DFT results

CaFe2OS2 in Pmmn by r2SCAN meta-GGA → volume 17.5 Å³ per atom
Er2Si2O7 in P21/c by HSE06 hybrid DFT (remark: 4f levels left out) → calculated band gap 6.72 eV
orthorhombic BaZnSb2 in #44 by r2SCAN meta-GGA → volume 30.6 Å³ per atom
monoclinic Mn3Fe2Se6 in #5 by r2SCAN meta-GGA → largest atomic moment 4.21 μB, lead of parallel spins over the best other order -289 meV per magnetic atom
rhombohedral YTa2N2 in #166 by r2SCAN meta-GGA → volume 13.5 Å³ per atom
MgBe13 in Fm-3c by r²SCAN+rVV10 → density 1.84 g/cm³, energy above competing phases 2 meV/atom, cohesive energy 3.74 eV/atom, states at Fermi level 0.10 per eV per atom; vs experiment: density = 1.79 g/cm³ (298 K)
tetragonal LaNb2Ga4 in #139, no spin by r2SCAN meta-GGA → volume 18.9 Å³ per atom
tetragonal Ti5FeSb2 in #140 by r2SCAN meta-GGA (remark: the magnetic order is undecided) → largest atomic moment 2.29 μB, magnetisation 0.21 T, size of the spin polarisation at Fermi level 17 %, lead of parallel spins over the best other order 2 meV per magnetic atom
VB2 in P63/mmc by r2SCAN meta-GGA → magnetic moment 0.00 μB per atom
monoclinic BaEu2(BO3)2 in #8 by r2SCAN meta-GGA → bulk modulus 86 GPa
FeAl3O6 in R3 by r²SCAN+U → largest atomic moment 3.94 μB, magnetisation 0.00 T, lead of parallel spins over the best other order -84 meV per magnetic atom
orthorhombic KMnFeSe3 in #20 by r2SCAN meta-GGA → volume 27.1 Å³ per atom
SmCuTh2N4 in P-3m1 by r2SCAN meta-GGA (remark: 4f levels left out) → calculated band gap 1.02 eV
orthorhombic SrNiF4 in #36 by r2SCAN meta-GGA → calculated band gap 3.48 eV
HfAg in P4/nmm, no spin by r2SCAN meta-GGA → volume 19.7 Å³ per atom
tetragonal Cu2ScO4 in #131 by r2SCAN meta-GGA → density 5.17 g/cm³, energy above competing phases 218 meV/atom, cohesive energy 4.91 eV/atom, states at Fermi level 0.18 per eV per atom
Sr3CrO5 in P4/mmm by r²SCAN+U → calculated least direct gap 0.70 eV
orthorhombic YbMnGe in #62 by r2SCAN meta-GGA → density 8.31 g/cm³, energy above competing phases -50 meV/atom, cohesive energy 3.67 eV/atom, states at Fermi level 0.61 per eV per atom
orthorhombic KCaI3 in #63 by vdW-DF-cx → calculated band gap 3.53 eV
LaMnSiN in P4/nmm by r2SCAN meta-GGA → magnetic moment 0.00 μB per atom
orthorhombic CsBaCl3 in #62 by r²SCAN+rVV10 → volume 34.3 Å³ per atom
orthorhombic Li2ZnSiO4 in #36 by r2SCAN meta-GGA → magnetic moment 0.00 μB per atom
monoclinic BaSb3 in #12 by r2SCAN meta-GGA → volume 35.8 Å³ per atom
cubic CaNiSb in #198 by DFT (PBE) → magnetic moment 0.00 μB per atom
Ga(SO4)F in Cm by r²SCAN+rVV10 → shear modulus 23.1 GPa, Young's modulus 60.6 GPa
tetragonal CsH in #141 by r2SCAN meta-GGA → magnetic moment 0.00 μB per atom
ZnCoMnO3 in Cc by r²SCAN+U → volume 12.3 Å³ per atom
cubic Mg2RhH6 in #225 by r2SCAN meta-GGA → density 3.68 g/cm³, energy above competing phases 72 meV/atom, states at Fermi level 0.22 per eV per atom
tetragonal AgLuF4 in #141 by r²SCAN+rVV10 → shear modulus 31 GPa, Young's modulus 84 GPa
triclinic BaZnGe2Se6 in #1 by DFT (PBEsol) → volume 25.8 Å³ per atom
tetragonal Mn2VF6 in #136 by DFT (PBE) → largest atomic moment 4.17 μB, magnetisation 0.00 T, lead of parallel spins over the best other order -42.4 meV per magnetic atom
orthorhombic RbPd2AuS4 in #65 by HSE06 hybrid DFT → calculated least direct gap 1.80 eV